We ran LDA on Pb₃Si₂GeCl₁₈ [R32] (remark: doubtful: it includes the strain energy of another functional's geometry) and found that its PbGeCl₆–PbSiCl₆ mixing energy (P312 endmembers as reference) is 0.018 meV atom⁻¹.